First-principles data

Crystal  Symmetry  Functional  Remark  ΔH$_{mix}$ relative to Si$_2$C$_3$ (C2/m) and Ge$_2$C$_3$ (C2/m) [meV/atom]
monoclinic SiGeC$_3$  Cm  vdW-DF-cx  doubtful: it includes the strain energy of another functional's geometry  4.663